First-principles data

aqueous [MoO2(C3H4O3)(OH)(H2O)]⁻ (distorted octahedral, singlet, ligand bound by 1 alcohol O and 1 carboxyl O; ligand, in any protonation state: L-lactate) was studied in B3LYP-D4/C-PCM with no outer waters, where its bond length from Mo to the ligand's alcohol O equals 1.930 Å, its r(Mo–O_carboxyl) equals 2.186 angstrom, its shortest bond length from Mo to oxo equals 1.714 Å, its longest bond length from Mo to oxo equals 1.720 Å, its Mo–OH distance equals 1.933 angstrom and its r(Mo–O_water) equals 2.549 angstrom.

the MoO2(C6H5O7)(OH)²⁻ ion in water solution (distorted octahedral, singlet, ligand bound by 1 alcohol O and 2 carboxyl O, protonated at carboxyl O; ligand, in any protonation state: citrate) was studied in B3LYP-D4/C-PCM with no outer waters, where its bond length from Mo to the ligand's alcohol O equals 1.946 Å, its Mo–O(carboxy) bond length, shortest equals 2.256 angstrom, its maximum bond length d(Mo–O) to the ligand's carboxyl oxygen equals 2.311 angstrom, its length of the terminal Mo–oxo bond equals 1.719 angstrom and its Mo–OH distance equals 1.933 angstrom.